First-principles data

Sc6RhZn2 in Immm / DFT-r2SCAN / colour parameter L*: 80 / a* (CIELAB colour): -3 / colour coordinate b*: 11 / CIELAB chroma C*: 11
blue gold (AuIn2) / DFT-r2SCAN / colour parameter L*: 88 / a* (CIELAB colour): -5 / colour coordinate b*: -6 / CIELAB chroma C*: 8